Task: estimate the MACE-MPA-0 (machine-learned potential) result for trigonal Zr3C2N (P-3m1).
Answer: G_H 182.6 GPa, isotropic Young's modulus in the Voigt–Reuss–Hill (VRH) scheme 445.3 GPa, elastic stiffness constant C11 508.4 GPa, elastic stiffness constant C12 145.2 GPa, elastic stiffness constant C13 145.8 GPa and elastic stiffness constant C33 488.3 GPa

Q: What does Stillinger-Weber (force field) give for rhombohedral Zn7S2Te5 (R3m)?
A: The G_H is 30.26 GPa, the isotropic Young's modulus in the Voigt–Reuss–Hill (VRH) scheme is 80.44 GPa, the elastic stiffness constant C11 is 137.0 GPa, the elastic stiffness constant C12 is 67.32 GPa, the elastic stiffness constant C13 is 49.52 GPa and the elastic stiffness constant C33 is 108.4 GPa.

Q: What does PET-MAD-S 1.6 (machine-learned potential) give for monoclinic Ga3AlNPAs2 (Cm)?
A: The G_H is 54.20 GPa, the isotropic Young's modulus in the Voigt–Reuss–Hill (VRH) scheme is 134.7 GPa, the mixing energy relative to Ga4NPAs2 and Al4NPAs2 in the I-42m structure is 0.140 meV per atom, the ν_H is 0.243, the Vickers hardness (empirical model) is 8.184 GPa and the isotropic aggregate V_P is 5.774 km/s.

Task: estimate the PET-MAD-S 1.6 (machine-learned potential) result for ZrZn2Sb (I-4m2).
Answer: G_H 58.25 GPa, isotropic Young's modulus in the Voigt–Reuss–Hill (VRH) scheme 144.8 GPa, elastic stiffness constant C11 150.0 GPa, elastic stiffness constant C12 79.96 GPa, elastic stiffness constant C13 50.79 GPa and elastic stiffness constant C33 183.0 GPa

Q: What does MEAM (force field) give for rhombohedral NiFe4Mn2 (R-3m)?
A: The G_H is 46.50 GPa, the isotropic Young's modulus in the Voigt–Reuss–Hill (VRH) scheme is 127.4 GPa, the elastic stiffness constant C11 is 250.2 GPa, the elastic stiffness constant C12 is 130.8 GPa, the elastic stiffness constant C13 is 111.3 GPa and the elastic stiffness constant C33 is 264.3 GPa.

Task: estimate the EAM (force field) result for orthorhombic MoW6Ta5 (Immm).
Answer: G_H 110.3 GPa, isotropic Young's modulus in the Voigt–Reuss–Hill (VRH) scheme 288.5 GPa, ν_H 0.308, isotropic aggregate V_P 4.761 km/s, v_t (polycrystal) 2.508 km/s and Debye temperature (elastic) 327.3 K

Q: What does PET-OMat-S (machine-learned potential) give for hexagonal AuV4C3 (P63/mmc)?
A: The G_H is 109.2 GPa, the isotropic Young's modulus in the Voigt–Reuss–Hill (VRH) scheme is 280.0 GPa, the elastic stiffness constant C11 is 389.2 GPa, the elastic stiffness constant C12 is 126.5 GPa, the elastic stiffness constant C13 is 138.3 GPa and the elastic stiffness constant C33 is 346.2 GPa.

Q: What does PET-OMat-S (machine-learned potential) give for monoclinic In3PAs2 (Pm)?
A: The G_H is 27.51 GPa, the isotropic Young's modulus in the Voigt–Reuss–Hill (VRH) scheme is 69.96 GPa, the ν_H is 0.272, the Vickers hardness (empirical model) is 4.154 GPa, the isotropic aggregate V_P is 4.151 km/s and the v_t (polycrystal) is 2.325 km/s.

Q: What does PET-MAD-S 1.6 (machine-learned potential) give for BaSrPt2Al3 (Cm)?
A: The G_H is 35.09 GPa, the isotropic Young's modulus in the Voigt–Reuss–Hill (VRH) scheme is 89.01 GPa, the ω_max(Γ) of the simulation cell is 333.0 1/cm, the mixing energy relative to Sr2Pt2Al3 and Ba2Pt2Al3 in the C2/m structure is 13.77 meV per atom, the ν_H is 0.268 and the isotropic aggregate V_P is 3.950 km/s.

Task: estimate the SevenNet-l3i5 (machine-learned potential) result for Cs3NaAu2As2 (Pm).
Answer: G_H 4.21 GPa, isotropic Young's modulus in the Voigt–Reuss–Hill (VRH) scheme 11.40 GPa, ω_max(Γ) of the simulation cell 219.2 1/cm, ν_H 0.355, isotropic aggregate V_P 1.875 km/s and v_t (polycrystal) 0.889 km/s

Q: What does EAM (force field) give for rhombohedral Fe7Zr6 (R-3m)?
A: The G_H is 81.22 GPa, the isotropic Young's modulus in the Voigt–Reuss–Hill (VRH) scheme is 211.3 GPa, the elastic stiffness constant C11 is 289.7 GPa, the elastic stiffness constant C12 is 125.0 GPa, the elastic stiffness constant C13 is 103.0 GPa and the elastic stiffness constant C33 is 352.6 GPa.

Q: What does PET-OMat-S (machine-learned potential) give for monoclinic In6Rh7PtSc2 (Pm)?
A: The G_H is 53.14 GPa, the isotropic Young's modulus in the Voigt–Reuss–Hill (VRH) scheme is 142.0 GPa, the ω_max(Γ) of the simulation cell is 235.5 1/cm, the mixing energy relative to ScRh4In3 and ScPt4In3 in the R-3m structure is 8.903 meV per atom, the ν_H is 0.336 and the isotropic aggregate V_P is 4.565 km/s.

Task: estimate the r2SCAN meta-GGA result for K2HfH2F4 (Amm2).
Answer: G_H 32.29 GPa, isotropic Young's modulus in the Voigt–Reuss–Hill (VRH) scheme 81.70 GPa, ν_H 0.265, isotropic aggregate V_P 4.591 km/s, v_t (polycrystal) 2.596 km/s and Debye temperature (elastic) 366.6 K

Q: What does MACE-MPA-0 (machine-learned potential) give for tetragonal Pd2AgScIn2 (I4mm)?
A: The G_H is 26.61 GPa, the isotropic Young's modulus in the Voigt–Reuss–Hill (VRH) scheme is 72.13 GPa, the ω_max(Γ) of the simulation cell is 213.7 1/cm, the mixing energy relative to In2ScPd3 and In2ScAg3 in the P4/mmm structure is 6.470 meV per atom, the ν_H is 0.356 and the isotropic aggregate V_P is 3.677 km/s.

Q: What does GGA-PBEsol give for cubic CdLiCs2F6 (Fm-3m)?
A: The G_H is 12.48 GPa, the isotropic Young's modulus in the Voigt–Reuss–Hill (VRH) scheme is 33.88 GPa, the elastic stiffness constant C11 is 45.89 GPa, the elastic stiffness constant C12 is 36.46 GPa, the elastic stiffness constant C44 is 23.37 GPa and the ω_max(Γ) of the simulation cell is 337.3 1/cm.

Task: estimate the SevenNet-0 (machine-learned potential) result for rhombohedral AlGa3B3N7 (R3m).
Answer: G_H 67.30 GPa, isotropic Young's modulus in the Voigt–Reuss–Hill (VRH) scheme 184.8 GPa, elastic stiffness constant C11 299.5 GPa, elastic stiffness constant C12 238.2 GPa, elastic stiffness constant C13 140.3 GPa and elastic stiffness constant C33 576.3 GPa

Task: estimate the PET-OMat-S (machine-learned potential) result for monoclinic IrRu4Mn (Pm).
Answer: G_H 164.2 GPa, isotropic Young's modulus in the Voigt–Reuss–Hill (VRH) scheme 393.4 GPa, ω_max(Γ) of the simulation cell 241.0 1/cm, mixing energy relative to MnIr5 and MnRu5 in the P2/m structure -19.91 meV per atom, ν_H 0.198 and isotropic aggregate V_P 5.737 km/s

Q: What does PET-OMat-S+D3(BJ) (machine-learned potential) give for trigonal GaIn2TeSe2 (P3m1)?
A: The G_H is 15.01 GPa, the isotropic Young's modulus in the Voigt–Reuss–Hill (VRH) scheme is 38.16 GPa, the elastic stiffness constant C11 is 64.61 GPa, the elastic stiffness constant C12 is 21.39 GPa, the elastic stiffness constant C13 is 13.09 GPa and the elastic stiffness constant C33 is 37.59 GPa.

Task: estimate the SevenNet-l3i5 (machine-learned potential) result for tetragonal Cu2TiGe (P4/mmm).
Answer: G_H 43.07 GPa, isotropic Young's modulus in the Voigt–Reuss–Hill (VRH) scheme 116.0 GPa, elastic stiffness constant C11 177.5 GPa, elastic stiffness constant C12 131.3 GPa, elastic stiffness constant C13 95.52 GPa and elastic stiffness constant C33 151.3 GPa

Q: What does GFN1-xTB (tight binding) give for orthorhombic Ge2Si7C (Imm2)?
A: The G_H is 46.50 GPa, the isotropic Young's modulus in the Voigt–Reuss–Hill (VRH) scheme is 120.6 GPa, the ν_H is 0.296 and the Vickers hardness (empirical model) is 7.022 GPa.

Task: estimate the MACE-MPA-0 (machine-learned potential) result for Mn2Al5Ga (Pnnm).
Answer: G_H 54.22 GPa, isotropic Young's modulus in the Voigt–Reuss–Hill (VRH) scheme 136.3 GPa, ω_max(Γ) of the simulation cell 333.4 1/cm, mixing energy relative to MnGa3 and MnAl3 in the P42/mnm structure 2.049 meV per atom, ν_H 0.258 and isotropic aggregate V_P 6.401 km/s

Q: What does r2SCAN meta-GGA give for orthorhombic YbCs2BrCl3 (Immm)?
A: The G_H is 8.89 GPa, the isotropic Young's modulus in the Voigt–Reuss–Hill (VRH) scheme is 23.30 GPa, the mixing energy relative to Cs2YbCl4 and Cs2YbBr4 in the I4/mmm structure is 21.09 meV per atom, the ν_H is 0.311, the isotropic aggregate V_P is 2.832 km/s and the v_t (polycrystal) is 1.484 km/s.

Q: What does EAM (force field) give for tetragonal Pt12WMo2 (I4/m)?
A: The G_H is 44.98 GPa, the isotropic Young's modulus in the Voigt–Reuss–Hill (VRH) scheme is 126.8 GPa, the elastic stiffness constant C11 is 285.2 GPa, the elastic stiffness constant C12 is 205.5 GPa, the elastic stiffness constant C13 is 215.2 GPa and the elastic stiffness constant C33 is 267.2 GPa.

Task: estimate the MACE-MPA-0 (machine-learned potential) result for monoclinic Al2Zn3Ag3 (C2/m).
Answer: G_H 17.86 GPa, isotropic Young's modulus in the Voigt–Reuss–Hill (VRH) scheme 49.58 GPa, ν_H 0.388, isotropic aggregate V_P 3.686 km/s, v_t (polycrystal) 1.575 km/s and Debye temperature (elastic) 208.0 K